Relaxed structures from a DFT study of Sn on Al's site at the threading edge (a-type) dislocation in AlN (P63mc)

They can include metastable forms and reference structures, such as a clean host or a free molecule. Learned potentials proposed many of the starting structures, and made any amorphous part.

The defect in the dipole's cell (Al339N340Sn, charge +1), relaxed in r2SCAN:
680
Lattice="26.4386 0 -0.0002 1.6211 26.9622 -0.0001 0 0 9.9566" pbc="T T T"
Al 7.436 16.919 0.007
Al 10.515 16.921 0.007
Al 23.447 19.021 0.002
Al 5.817 19.636 0.006
Al 12.13 19.645 0.006
Al 20.384 21.892 0.012
Al 23.939 21.866 0.007
Al 7.333 22.378 0.002
Al 10.618 22.39 0.002
N 8.98 9.058 1.82
N 22.189 16.233 1.838
N 18.92 0.209 1.897
N 22.187 0.182 1.896
N 15.626 0.344 1.898
N 25.479 0.265 1.896
N 2.365 0.423 1.896
N 12.303 0.54 1.899
N 5.695 0.588 1.898
N 8.999 0.649 1.9
N 20.569 2.834 1.892
N 23.808 2.847 1.892
N 0.639 2.942 1.893
N 17.325 2.905 1.894
N 3.957 3.103 1.896
N 14.036 3.06 1.897
N 7.324 3.301 1.9
N 10.682 3.278 1.9
N 19.007 5.523 1.889
N 22.189 5.489 1.887
N 25.38 5.534 1.889
N 15.804 5.636 1.895
N 2.166 5.655 1.895
N 12.529 5.841 1.903
N 5.463 5.869 1.903
N 8.98 6.245 1.929
N 20.658 8.192 1.879
N 23.725 8.193 1.879
N 17.613 8.285 1.88
N 26.777 8.29 1.88
N 3.334 8.477 1.877
N 14.625 8.463 1.879
N 11.75 8.735 1.857
N 6.205 8.762 1.855
N 22.191 10.886 1.87
N 19.209 10.955 1.872
N 25.175 10.953 1.871
N 1.68 11.142 1.875
N 16.27 11.141 1.876
N 4.584 11.385 1.871
N 13.367 11.373 1.873
N 7.483 11.625 1.859
N 10.476 11.618 1.86
N 20.716 13.609 1.861
N 23.664 13.603 1.86
N 17.807 13.817 1.873
N 26.577 13.808 1.871
N 3.049 14.043 1.876
N 14.897 14.043 1.877
N 5.981 14.243 1.875
N 11.972 14.24 1.876
N 8.978 14.315 1.874
N 19.332 16.474 1.865
N 25.048 16.454 1.863
N 1.507 16.706 1.877
N 16.434 16.718 1.877
N 4.456 16.891 1.881
N 13.489 16.896 1.881
N 7.462 16.992 1.89
N 10.489 16.994 1.89
N 20.906 19.133 1.853
N 23.479 19.118 1.853
N 18.077 19.376 1.875
N 26.295 19.353 1.874
N 2.83 19.524 1.883
N 15.106 19.543 1.884
N 5.891 19.631 1.893
N 12.055 19.642 1.893
N 23.931 21.836 1.905
N 20.401 21.857 1.904
N 27.316 22.049 1.898
N 17.036 22.089 1.899
N 4.152 22.21 1.895
N 13.783 22.246 1.896
N 7.379 22.305 1.9
N 10.572 22.319 1.901
N 22.169 24.474 1.901
N 25.493 24.542 1.901
N 18.847 24.589 1.902
N 2.396 24.717 1.897
N 15.519 24.79 1.899
N 5.702 24.876 1.897
N 12.237 24.93 1.899
N 8.977 24.958 1.898
N 8.975 19.679 2.036
Al 22.187 20.662 2.372
Al 25.712 21.084 2.45
Al 18.935 2.017 2.472
Al 22.188 1.988 2.472
Al 25.457 2.067 2.473
Al 2.325 2.221 2.474
Al 15.656 2.151 2.473
Al 5.667 2.398 2.474
Al 12.332 2.352 2.474
Al 8.999 2.471 2.474
Al 20.59 4.633 2.473
Al 23.792 4.645 2.473
Al 0.577 4.737 2.475
Al 17.383 4.704 2.474
Al 3.852 4.894 2.477
Al 14.133 4.857 2.478
Al 7.223 5.099 2.494
Al 10.792 5.071 2.501
Al 19.106 7.319 2.477
Al 22.191 7.284 2.475
Al 25.281 7.328 2.477
Al 1.907 7.447 2.48
Al 16.052 7.43 2.48
Al 4.9 7.635 2.482
Al 13.062 7.612 2.483
Al 7.717 7.937 2.491
Al 10.228 7.915 2.488
Al 20.681 9.98 2.474
Al 23.701 9.981 2.474
Al 17.686 10.079 2.476
Al 26.701 10.083 2.476
Al 3.212 10.273 2.476
Al 14.741 10.262 2.477
Al 6.112 10.533 2.474
Al 11.84 10.512 2.474
Al 8.978 10.755 2.473
Al 19.21 12.736 2.473
Al 22.189 12.661 2.471
Al 25.171 12.732 2.473
Al 1.66 12.936 2.474
Al 16.288 12.937 2.475
Al 4.57 13.168 2.478
Al 13.379 13.159 2.477
Al 7.493 13.37 2.482
Al 10.46 13.365 2.482
Al 20.704 15.37 2.469
Al 23.672 15.363 2.469
Al 17.816 15.608 2.473
Al 26.566 15.595 2.472
Al 3.03 15.832 2.478
Al 14.915 15.835 2.478
Al 5.973 16.01 2.486
Al 11.976 16.008 2.486
Al 8.976 16.076 2.49
Al 22.187 17.961 2.45
Al 24.955 18.234 2.465
Al 19.422 18.259 2.465
Al 1.392 18.498 2.477
Al 16.544 18.513 2.477
Al 4.375 18.672 2.483
Al 7.404 18.747 2.544
Al 10.547 18.749 2.544
Al 13.567 18.679 2.483
Al 18.634 21.114 2.451
Al 2.562 21.297 2.47
Al 15.363 21.32 2.471
Al 5.78 21.422 2.481
Al 12.165 21.435 2.482
Al 8.977 21.511 2.541
Al 23.841 23.638 2.464
Al 20.49 23.658 2.463
Al 27.204 23.835 2.47
Al 17.139 23.881 2.471
Al 4.08 24.002 2.475
Al 13.85 24.042 2.475
Al 7.352 24.113 2.479
Al 10.602 24.128 2.479
Al 22.17 26.295 2.47
Al 18.873 26.401 2.471
Al 25.466 26.352 2.471
Al 2.353 26.514 2.473
Al 15.552 26.596 2.472
Al 5.678 26.679 2.474
Al 12.254 26.74 2.474
Al 8.977 26.768 2.474
N 7.687 7.845 4.342
N 10.261 7.829 4.343
N 8.977 10.729 4.331
N 20.69 15.341 4.344
N 23.683 15.334 4.343
N 22.186 17.902 4.308
N 19.417 18.224 4.345
N 24.961 18.198 4.343
N 18.933 2.035 4.383
N 22.19 2.007 4.382
N 25.46 2.09 4.382
N 2.329 2.248 4.384
N 15.651 2.173 4.385
N 5.671 2.422 4.389
N 12.323 2.376 4.39
N 8.998 2.491 4.39
N 20.591 4.644 4.377
N 17.385 4.717 4.379
N 23.792 4.658 4.377
N 0.574 4.753 4.378
N 3.848 4.915 4.384
N 14.135 4.875 4.385
N 7.234 5.128 4.392
N 10.769 5.106 4.392
N 19.11 7.317 4.368
N 22.191 7.285 4.368
N 25.277 7.328 4.368
N 1.893 7.439 4.367
N 16.065 7.42 4.368
N 4.868 7.609 4.361
N 13.092 7.587 4.363
N 20.678 9.97 4.362
N 23.703 9.972 4.362
N 17.679 10.063 4.364
N 26.708 10.069 4.363
N 14.734 10.242 4.365
N 3.219 10.254 4.364
N 6.116 10.507 4.354
N 11.835 10.487 4.356
N 22.189 12.646 4.354
N 19.195 12.716 4.357
N 25.185 12.714 4.357
N 1.677 12.916 4.363
N 16.271 12.916 4.364
N 13.363 13.141 4.365
N 4.586 13.151 4.364
N 7.501 13.357 4.357
N 10.451 13.351 4.358
N 17.801 15.585 4.36
N 26.581 15.573 4.359
N 3.046 15.817 4.368
N 14.899 15.819 4.369
N 5.987 16.005 4.369
N 11.962 16.002 4.37
N 8.976 16.072 4.371
N 1.391 18.483 4.369
N 16.545 18.497 4.37
N 4.384 18.67 4.376
N 13.558 18.675 4.376
N 7.435 18.765 4.422
N 10.515 18.766 4.422
N 22.182 20.719 4.419
N 18.641 21.12 4.394
N 25.701 21.092 4.394
N 2.559 21.307 4.389
N 15.366 21.327 4.389
N 5.783 21.43 4.387
N 12.163 21.44 4.387
N 8.978 21.481 4.429
N 20.487 23.684 4.39
N 23.842 23.662 4.39
N 17.134 23.902 4.388
N 27.207 23.859 4.387
N 4.085 24.022 4.387
N 7.356 24.121 4.387
N 10.6 24.134 4.387
N 13.845 24.058 4.387
N 22.169 26.315 4.388
N 18.868 26.424 4.388
N 25.47 26.376 4.386
N 2.359 26.542 4.385
N 15.544 26.619 4.388
N 5.684 26.702 4.387
N 8.979 26.784 4.388
N 12.249 26.758 4.387
Al 12.542 5.848 4.938
Al 5.447 5.879 4.937
Al 8.977 6.301 4.86
Al 8.979 8.997 4.941
Al 18.919 0.234 4.961
Al 22.188 0.208 4.961
Al 25.48 0.296 4.961
Al 15.623 0.373 4.961
Al 2.365 0.458 4.962
Al 5.696 0.619 4.961
Al 12.302 0.568 4.96
Al 8.999 0.675 4.96
Al 17.326 2.927 4.959
Al 20.57 2.854 4.96
Al 23.808 2.87 4.959
Al 0.637 2.969 4.959
Al 3.954 3.132 4.957
Al 14.037 3.086 4.957
Al 7.323 3.329 4.952
Al 10.681 3.308 4.951
Al 19.012 5.533 4.958
Al 22.189 5.5 4.958
Al 25.375 5.546 4.957
Al 15.815 5.644 4.955
Al 2.154 5.668 4.954
Al 20.659 8.188 4.961
Al 23.723 8.19 4.961
Al 17.617 8.276 4.962
Al 26.773 8.283 4.962
Al 14.633 8.445 4.963
Al 3.326 8.46 4.963
Al 6.208 8.723 4.955
Al 11.748 8.697 4.955
Al 19.203 10.939 4.963
Al 22.19 10.874 4.963
Al 25.181 10.938 4.963
Al 1.687 11.121 4.963
Al 16.262 11.119 4.963
Al 13.357 11.345 4.964
Al 4.593 11.358 4.963
Al 7.492 11.591 4.963
Al 10.466 11.584 4.963
Al 20.709 13.587 4.963
Al 23.671 13.582 4.963
Al 17.796 13.792 4.962
Al 26.588 13.784 4.962
Al 3.059 14.018 4.965
Al 14.887 14.016 4.965
Al 5.988 14.217 4.968
Al 11.963 14.213 4.969
Al 8.977 14.287 4.971
Al 22.189 16.201 4.958
Al 19.33 16.443 4.96
Al 25.05 16.423 4.961
Al 1.507 16.683 4.966
Al 16.434 16.694 4.966
Al 4.455 16.873 4.973
Al 13.491 16.876 4.973
Al 7.46 16.957 4.981
Al 10.491 16.958 4.981
Al 20.939 19.044 4.976
Al 23.448 19.021 4.98
Al 18.111 19.349 4.972
Al 26.26 19.326 4.972
Al 2.808 19.515 4.973
Al 15.128 19.532 4.973
Al 5.861 19.64 4.981
Al 12.084 19.649 4.981
Al 8.975 19.679 4.998
Al 20.383 21.892 4.99
Al 23.94 21.866 4.985
Al 17.045 22.108 4.97
Al 27.305 22.071 4.97
Al 4.137 22.233 4.971
Al 7.355 22.335 4.977
Al 10.596 22.347 4.977
Al 13.797 22.264 4.971
Al 22.168 24.499 4.964
Al 18.843 24.617 4.964
Al 25.494 24.572 4.964
Al 2.392 24.75 4.965
Al 15.521 24.817 4.965
Al 5.698 24.908 4.965
Al 8.978 24.985 4.967
Al 12.241 24.957 4.965
N 11.75 8.734 6.835
N 6.204 8.761 6.833
N 8.98 9.057 6.798
N 22.191 10.886 6.848
N 19.209 10.955 6.85
N 25.175 10.953 6.849
N 4.583 11.384 6.849
N 7.482 11.623 6.837
N 10.477 11.616 6.838
N 20.716 13.609 6.839
N 23.664 13.603 6.839
N 26.576 13.808 6.85
N 22.189 16.233 6.816
N 19.333 16.474 6.843
N 25.048 16.454 6.841
N 20.906 19.133 6.831
N 23.478 19.118 6.831
N 18.92 0.209 6.875
N 22.187 0.182 6.874
N 15.626 0.345 6.876
N 25.479 0.265 6.874
N 2.364 0.425 6.874
N 12.304 0.541 6.877
N 5.695 0.588 6.877
N 8.999 0.65 6.879
N 20.569 2.834 6.87
N 23.807 2.847 6.87
N 0.638 2.942 6.871
N 17.325 2.906 6.872
N 3.957 3.103 6.874
N 14.037 3.061 6.875
N 7.324 3.301 6.878
N 10.682 3.278 6.878
N 19.007 5.524 6.867
N 22.189 5.489 6.865
N 25.379 5.534 6.867
N 15.804 5.636 6.873
N 2.166 5.655 6.873
N 12.529 5.841 6.882
N 5.463 5.869 6.882
N 8.98 6.244 6.908
N 20.658 8.192 6.857
N 23.724 8.193 6.857
N 17.613 8.285 6.858
N 26.777 8.29 6.858
N 3.334 8.476 6.856
N 14.625 8.463 6.857
N 1.679 11.142 6.854
N 16.27 11.141 6.854
N 13.367 11.371 6.85
N 17.807 13.817 6.851
N 3.048 14.042 6.854
N 14.898 14.042 6.855
N 5.979 14.239 6.852
N 11.974 14.237 6.852
N 8.978 14.31 6.856
N 1.506 16.706 6.855
N 16.435 16.718 6.856
N 4.456 16.891 6.861
N 13.49 16.896 6.861
N 7.46 16.97 6.862
N 10.491 16.972 6.862
N 18.078 19.376 6.852
N 26.294 19.353 6.851
N 2.826 19.524 6.86
N 15.111 19.543 6.861
N 5.87 19.64 6.866
N 8.975 19.678 6.914
N 12.075 19.651 6.867
N 23.93 21.836 6.883
N 20.401 21.857 6.882
N 27.314 22.049 6.876
N 17.037 22.089 6.877
N 4.148 22.212 6.877
N 13.787 22.248 6.877
N 7.36 22.317 6.874
N 10.59 22.331 6.874
N 22.169 24.474 6.88
N 25.493 24.543 6.879
N 18.847 24.589 6.88
N 2.394 24.719 6.875
N 15.52 24.791 6.877
N 5.699 24.88 6.874
N 12.24 24.934 6.875
N 8.977 24.957 6.878
Al 22.187 20.662 7.349
Al 22.189 12.661 7.449
Al 20.704 15.37 7.447
Al 23.671 15.363 7.447
Al 22.187 17.961 7.429
Al 24.954 18.234 7.443
Al 19.423 18.259 7.443
Al 7.407 18.749 7.408
Al 10.543 18.752 7.408
Al 18.635 21.114 7.429
Al 25.711 21.084 7.427
Al 2.56 21.297 7.447
Al 15.365 21.32 7.447
Al 8.977 21.508 7.401
Al 23.841 23.638 7.442
Al 20.491 23.658 7.441
Al 27.204 23.835 7.448
Al 17.14 23.881 7.448
Al 22.17 26.295 7.448
Al 18.874 26.402 7.449
Al 25.466 26.352 7.449
Al 18.935 2.017 7.45
Al 22.188 1.989 7.45
Al 25.457 2.067 7.451
Al 2.324 2.222 7.452
Al 15.656 2.152 7.451
Al 5.667 2.398 7.452
Al 12.332 2.353 7.452
Al 8.999 2.471 7.452
Al 20.59 4.633 7.452
Al 23.791 4.645 7.452
Al 0.577 4.737 7.453
Al 17.383 4.705 7.453
Al 3.852 4.894 7.456
Al 14.133 4.857 7.456
Al 7.223 5.099 7.473
Al 10.792 5.071 7.479
Al 19.106 7.319 7.455
Al 22.191 7.284 7.453
Al 25.281 7.329 7.455
Al 1.907 7.447 7.458
Al 16.052 7.43 7.458
Al 4.9 7.634 7.46
Al 13.063 7.612 7.461
Al 7.717 7.937 7.469
Al 10.228 7.915 7.467
Al 20.681 9.98 7.453
Al 23.701 9.981 7.452
Al 17.686 10.079 7.455
Al 26.701 10.082 7.454
Al 3.212 10.272 7.454
Al 14.742 10.261 7.454
Al 6.111 10.532 7.452
Al 11.841 10.512 7.452
Al 8.978 10.754 7.451
Al 19.211 12.736 7.451
Al 25.171 12.732 7.451
Al 1.659 12.935 7.453
Al 16.289 12.937 7.453
Al 4.569 13.166 7.454
Al 13.38 13.158 7.454
Al 7.492 13.368 7.458
Al 10.462 13.363 7.458
Al 17.817 15.608 7.451
Al 26.565 15.595 7.451
Al 3.029 15.832 7.455
Al 14.916 15.834 7.455
Al 5.971 16.005 7.459
Al 11.978 16.004 7.46
Al 8.976 16.072 7.465
Al 1.39 18.498 7.453
Al 16.547 18.513 7.454
Al 4.37 18.673 7.457
Al 13.572 18.68 7.457
Al 5.777 21.424 7.455
Al 12.169 21.437 7.456
Al 4.079 24.004 7.451
Al 13.851 24.045 7.452
Al 7.347 24.117 7.452
Al 10.607 24.132 7.453
Al 2.352 26.515 7.451
Al 15.553 26.597 7.45
Al 5.676 26.681 7.45
Al 12.256 26.742 7.451
Al 8.977 26.769 7.451
N 19.11 7.316 9.346
N 22.191 7.285 9.346
N 25.277 7.328 9.346
N 1.893 7.439 9.345
N 16.065 7.42 9.346
N 4.868 7.609 9.34
N 13.093 7.586 9.341
N 7.687 7.845 9.32
N 10.261 7.828 9.321
N 20.679 9.97 9.34
N 23.703 9.972 9.34
N 17.679 10.063 9.342
N 26.708 10.068 9.341
N 14.736 10.241 9.343
N 3.217 10.253 9.342
N 6.116 10.506 9.333
N 11.836 10.486 9.335
N 8.977 10.728 9.309
N 22.189 12.645 9.333
N 19.196 12.716 9.336
N 25.184 12.713 9.335
N 1.675 12.915 9.342
N 16.273 12.915 9.342
N 4.582 13.146 9.342
N 13.367 13.136 9.343
N 10.453 13.35 9.336
N 7.5 13.355 9.335
N 20.691 15.34 9.322
N 23.682 15.333 9.322
N 17.804 15.584 9.338
N 26.578 15.572 9.337
N 3.038 15.814 9.345
N 14.906 15.815 9.346
N 5.972 15.987 9.347
N 11.977 15.985 9.347
N 22.186 17.902 9.286
N 19.42 18.224 9.323
N 24.959 18.197 9.321
N 1.383 18.482 9.347
N 16.553 18.495 9.348
N 7.326 18.699 9.314
N 10.623 18.702 9.315
N 8.977 21.615 9.321
N 18.933 2.035 9.361
N 22.19 2.007 9.36
N 25.46 2.09 9.36
N 15.652 2.174 9.364
N 2.327 2.251 9.362
N 5.671 2.425 9.367
N 12.325 2.378 9.368
N 8.999 2.493 9.368
N 20.591 4.644 9.355
N 17.386 4.717 9.358
N 23.792 4.658 9.355
N 0.574 4.754 9.357
N 3.847 4.916 9.362
N 14.136 4.875 9.363
N 7.234 5.129 9.37
N 10.769 5.107 9.37
N 8.976 16.077 9.356
N 4.361 18.664 9.354
N 13.581 18.669 9.354
N 22.182 20.718 9.398
N 18.642 21.121 9.372
N 25.7 21.092 9.373
N 2.557 21.307 9.367
N 15.368 21.326 9.367
N 5.788 21.428 9.371
N 12.159 21.438 9.371
N 20.487 23.684 9.368
N 23.842 23.662 9.368
N 17.134 23.903 9.366
N 27.207 23.86 9.365
N 4.085 24.024 9.365
N 7.347 24.145 9.364
N 13.845 24.06 9.366
N 10.608 24.157 9.364
N 22.169 26.315 9.366
N 18.868 26.424 9.366
N 25.469 26.376 9.365
N 2.358 26.543 9.364
N 15.545 26.62 9.366
N 5.68 26.71 9.364
N 8.979 26.791 9.365
N 12.252 26.766 9.365
Al 8.976 6.3 9.838
Al 18.919 0.234 9.939
Al 22.188 0.208 9.939
Al 25.48 0.297 9.939
Al 15.624 0.374 9.939
Al 2.362 0.463 9.94
Al 5.694 0.623 9.939
Al 12.304 0.572 9.939
Al 9 0.679 9.938
Al 17.326 2.927 9.938
Al 20.57 2.854 9.938
Al 23.808 2.87 9.938
Al 0.636 2.971 9.937
Al 3.954 3.134 9.935
Al 14.038 3.087 9.936
Al 7.323 3.331 9.93
Al 10.682 3.309 9.93
Al 19.012 5.533 9.936
Al 22.189 5.5 9.937
Al 25.374 5.547 9.936
Al 15.815 5.644 9.933
Al 2.154 5.668 9.932
Al 12.542 5.848 9.917
Al 5.447 5.879 9.915
Al 20.659 8.188 9.939
Al 23.723 8.19 9.939
Al 17.617 8.276 9.941
Al 26.773 8.283 9.94
Al 14.633 8.444 9.942
Al 3.325 8.459 9.941
Al 6.208 8.723 9.933
Al 11.748 8.697 9.934
Al 8.979 8.997 9.919
Al 19.203 10.939 9.942
Al 22.19 10.874 9.941
Al 25.18 10.938 9.941
Al 1.687 11.121 9.941
Al 16.263 11.118 9.942
Al 13.359 11.342 9.942
Al 4.592 11.355 9.942
Al 7.492 11.589 9.941
Al 10.466 11.582 9.942
Al 20.709 13.586 9.941
Al 23.67 13.582 9.941
Al 17.797 13.792 9.94
Al 26.586 13.783 9.94
Al 3.056 14.015 9.943
Al 14.89 14.014 9.944
Al 5.982 14.205 9.949
Al 11.969 14.201 9.949
Al 8.977 14.282 9.949
Al 22.189 16.201 9.936
Al 19.332 16.442 9.938
Al 25.049 16.423 9.939
Al 1.502 16.682 9.945
Al 16.439 16.693 9.945
Sn 8.974 19.685 9.949
Al 17.047 22.109 9.948
Al 27.303 22.072 9.948
Al 4.132 22.236 9.949
Al 13.802 22.267 9.949
Al 22.168 24.5 9.942
Al 18.844 24.617 9.943
Al 25.494 24.573 9.942
Al 2.391 24.752 9.944
Al 15.522 24.819 9.943
Al 5.69 24.922 9.945
Al 8.978 24.997 9.944
Al 12.249 24.97 9.944
Al 4.445 16.867 9.951
Al 13.501 16.87 9.951
Al 20.94 19.044 9.955
Al 18.116 19.349 9.951
Al 26.255 19.326 9.951
Al 2.794 19.515 9.953
Al 15.142 19.531 9.953
